Calculated properties

crystal  case  theory  remark  result
Ge(110), with one F on each top Ge atom  etch step (*Ge)GeF3 + H2O(g) → *GeH + GeF3(OH)(g) (H2O breaking the last Ge-Ge back bond; once the site has reacted with 2 F2), 1.36 nm² cell  RPBE//r2SCAN+rVV10  r2SCAN+rVV10 missed its lab check on barriers; a higher saddle may lie on the way; may include the relief of strain in an etched pit; other bonds change too; the saddle covers only a later part of the step; the saddle covers only part of the step  Ea,rev (from adsorbed products) 1.28 eV
α-cristobalite SiO2(101) with 4.9 single Si-OH groups per nm²  reaction O-H* + ZrCp(NMe2)3 → O-Zr(C5H5)(NMe2)2* + HNMe2 (first ligand exchange), 1.63 nm² cell  HSE06-D3(BJ)//r2SCAN+rVV10  r2SCAN+rVV10 missed its lab check on barriers; a barrierless path may exist; a higher saddle may lie on the way; the saddle covers only a later part of the step; the saddle covers only part of the step  Ea,rev (from adsorbed products) 0.31 eV
H-terminated Si(111) with one H per top-layer Si atom  etch step OH(g) → OH (on its neighbour Si and a further Si), with the surface's Si-Si parted (the first reaction of OH• near the Si-Si back bond of (*Si)2Si(OH)2; once the site has reacted with 1 H2O), 1.15 nm² cell  HSE06-D3(BJ)//r2SCAN+rVV10 with a CCSD(T) cluster correction  this method missed its lab check on barriers; a barrierless path may exist; a lower path may exist; another bond may react more easily; its electronic state is in doubt; semilocal DFT tends to lower or remove radicals' barriers  energy barrier of the back reaction from an intermediate 0.07 eV